DFT results

tundrite-(Ce) (Na2Ce2TiSiO6(CO3)2) by r²SCAN+U shifted to the HSE06 gap → refractive index extrapolated to infinite wavelength 1.78, ε_inf 3.17, n(589 nm) 1.81, birefringence in the long-wavelength limit 0.081, birefringence at 589 nm 0.087, constringence 41
Zn3(PO4)2 (P-1) by r²SCAN shifted to the HSE06 gap → refractive index extrapolated to infinite wavelength 1.70, ε_inf 2.90, n(589 nm) 1.72, birefringence in the long-wavelength limit 0.040, birefringence at 589 nm 0.041, constringence 68
RbAgCdS2 (Cmme) by r²SCAN+rVV10 shifted to the HSE06 gap → refractive index extrapolated to infinite wavelength 2.21, ε_inf 4.89, n(589 nm) 2.32, birefringence in the long-wavelength limit 0.018, birefringence at 589 nm 0.036, constringence 14
cobalt carbonate (Cmcm) by r²SCAN+U shifted to the HSE06 gap → refractive index extrapolated to infinite wavelength 1.79, ε_inf 3.21, n(589 nm) 1.82, birefringence in the long-wavelength limit 0.201, birefringence at 589 nm 0.214, constringence 42; vs observed: CoCO3 (R-3c): refractive index 1.855 (at 589 nm, in the basal plane, 298 K); CoCO3 (sphaerocobaltite, R-3c): size of the birefringence 0.254
Cs3LiIrO4 (C2/c) by r²SCAN shifted to the HSE06 gap → refractive index extrapolated to infinite wavelength 1.95, ε_inf 3.81, n(589 nm) 2.03, birefringence in the long-wavelength limit 0.118, birefringence at 589 nm 0.160, direct absorption edge (α = 1 μm⁻¹) 2.57 eV
Zn3Sn2O7 (Cmc21) by r²SCAN shifted to the HSE06 gap → refractive index extrapolated to infinite wavelength 2.00, ε_inf 3.99, n(589 nm) 2.05, birefringence in the long-wavelength limit 0.014, birefringence at 589 nm 0.016, constringence 24
Cs4RuO5 (C2) by r²SCAN shifted to the HSE06 gap → refractive index extrapolated to infinite wavelength 1.93, ε_inf 3.73, n(589 nm) 2.02, birefringence in the long-wavelength limit 0.149, birefringence at 589 nm 0.229, direct absorption edge (α = 1 μm⁻¹) 2.61 eV
Na2Sc2TiS6 (C2/m) by r²SCAN shifted to the HSE06 gap → refractive index extrapolated to infinite wavelength 2.55, ε_inf 6.49, n(589 nm) 2.97, birefringence in the long-wavelength limit 0.336, birefringence at 589 nm 0.665, direct absorption edge (α = 1 μm⁻¹) 2.29 eV
C6H18Cl2N18O4Zn (P3) by r²SCAN+rVV10 shifted to the HSE06 gap → refractive index extrapolated to infinite wavelength 1.70, ε_inf 2.88, n(589 nm) 1.72, birefringence in the long-wavelength limit 0.064, birefringence at 589 nm 0.070, constringence 46
yttrium(III) telluride (P-1) by r²SCAN shifted to the HSE06 gap+SOC → refractive index extrapolated to infinite wavelength 2.84, ε_inf 8.04, n(589 nm) 3.61, birefringence in the long-wavelength limit 0.052, birefringence at 589 nm 0.154, direct absorption edge (α = 1 μm⁻¹) 1.92 eV
Li2MgSiS4 (Pmn21) by r²SCAN shifted to the HSE06 gap → refractive index extrapolated to infinite wavelength 2.01, ε_inf 4.03, n(589 nm) 2.06, birefringence in the long-wavelength limit 0.013, birefringence at 589 nm 0.016, constringence 27
Tl4PuCl7 (C2/m) by r²SCAN+rVV10 shifted to the HSE06 gap → refractive index extrapolated to infinite wavelength 1.86, ε_inf 3.48, n(589 nm) 1.90, birefringence in the long-wavelength limit 0.051, birefringence at 589 nm 0.056, constringence 39
Pr4V5Si4O22 (P-1) by r²SCAN+U shifted to the HSE06 gap → refractive index extrapolated to infinite wavelength 2.31, ε_inf 5.34, n(589 nm) 1.86, birefringence in the long-wavelength limit 0.547, birefringence at 589 nm 0.361, direct absorption edge (α = 1 μm⁻¹) 1.32 eV
MgAlCrS4 (Imma) by r²SCAN shifted to the HSE06 gap → refractive index extrapolated to infinite wavelength 2.49, ε_inf 6.19, n(589 nm) 2.69, birefringence in the long-wavelength limit 0.036, birefringence at 589 nm 0.020, direct absorption edge (α = 1 μm⁻¹) 2.60 eV
Th2N2Te (I4/mmm) by r²SCAN shifted to the HSE06 gap → refractive index extrapolated to infinite wavelength 2.86, ε_inf 8.16, n(589 nm) 3.12, birefringence in the long-wavelength limit 0.169, birefringence at 589 nm 0.273, direct absorption edge (α = 1 μm⁻¹) 2.45 eV
K2CuPu3O12 (C2/m) by r²SCAN shifted to the HSE06 gap → refractive index extrapolated to infinite wavelength 2.25, ε_inf 5.06, n(589 nm) 2.53, birefringence in the long-wavelength limit 0.176, birefringence at 589 nm 0.319, direct absorption edge (α = 1 μm⁻¹) 2.30 eV
C17H15BrN2O2 (P-1) by r²SCAN+rVV10 shifted to the HSE06 gap → refractive index extrapolated to infinite wavelength 1.78, ε_inf 3.16, n(589 nm) 1.83, birefringence in the long-wavelength limit 0.195, birefringence at 589 nm 0.221, constringence 20
Na3MnRh3S8 (R-3m) by r²SCAN shifted to the HSE06 gap → refractive index extrapolated to infinite wavelength 3.09, ε_inf 9.54, n(589 nm) 3.73, birefringence in the long-wavelength limit 0.656, birefringence at 589 nm 1.367, direct absorption edge (α = 1 μm⁻¹) 1.43 eV
TlHBr (Immm) by r²SCAN+rVV10 shifted to the HSE06 gap → refractive index extrapolated to infinite wavelength 2.08, ε_inf 4.31, n(589 nm) 2.18, birefringence in the long-wavelength limit 0.072, birefringence at 589 nm 0.089, constringence 14
K2Li2ZrO4 (C2/m) by r²SCAN shifted to the HSE06 gap → refractive index extrapolated to infinite wavelength 1.79, ε_inf 3.19, n(589 nm) 1.81, birefringence in the long-wavelength limit 0.070, birefringence at 589 nm 0.076, constringence 41
Rb2KInH6 (Fm-3m) by r²SCAN shifted to the HSE06 gap → refractive index extrapolated to infinite wavelength 1.76, ε_inf 3.11, n(589 nm) 1.81, constringence 21, direct absorption edge (α = 1 μm⁻¹) 4.03 eV, calculated absorption threshold measured from the band-gap energy 1.10 eV
LiIn5Cl6 (C2/m) by r²SCAN+rVV10 shifted to the HSE06 gap → refractive index extrapolated to infinite wavelength 2.50, ε_inf 6.26, n(589 nm) 3.19, birefringence in the long-wavelength limit 0.447, birefringence at 589 nm 1.409, direct absorption edge (α = 1 μm⁻¹) 1.98 eV
Sr3GeS4 (Pmn21) by r²SCAN+rVV10 shifted to the HSE06 gap → refractive index extrapolated to infinite wavelength 2.32, ε_inf 5.38, n(589 nm) 2.48, birefringence in the long-wavelength limit 0.046, birefringence at 589 nm 0.043, constringence 9.1
Cs2CuMnI6 (I4/mmm) by r²SCAN+U+rVV10 shifted to the HSE06 gap → refractive index extrapolated to infinite wavelength 2.92, ε_inf 8.52, n(589 nm) 1.77, birefringence in the long-wavelength limit 0.730, birefringence at 589 nm 0.428, direct absorption edge (α = 1 μm⁻¹) 0.88 eV